NiInCr4S8 [F-43m]; r2SCAN; bulk modulus: 89 GPa